Formula	Symmetry	Case	Method	Remark	Result	observed
CaPb2Te3	No. 71	-	HSE	-	volume per atom 34.0 Å^3/atom	-
W2RuAg	No. 123	-	RPA@r2SCAN	-	formation energy from the elements 0.47 eV atom⁻¹	-
1T-MnSe2	No. 164	-	r²SCAN	-	magnetic moment 1.01 μ_B/atom	MnSe2 (P-3m1): saturation moment per atom 1.3 μB (monolayer, film, approximate, MBE-grown on GaSe-seeded GaAs)
Ta4FeP	No. 124	-	GGA-PBEsol	-	average DOS within approximately ±0.4 eV of the Fermi level 0.847 states/eV per atom	-
Mn2Ga2Se5	-	sheet, two layers, turned 180°, Se over a deeper Se	BEEF-vdW	-	magnetic moment 1.08 μ_B/atom	-
Mo2RhNi	No. 59	-	r²SCAN	-	volume per atom 13.7 Å^3/atom	-
CuAl2Ru2	P4/m	1 + 1 superlattice	SCAN	doubtful: it includes the strain energy of another functional's geometry	formation energy from the elements -0.53 eV atom⁻¹	-
Zr4TaWAu2	No. 123	superlattice with a 1 + 1 repeat	vdW-DF3-opt1	-	average DOS within approximately ±0.4 eV of the Fermi level 0.923 states/eV per atom	-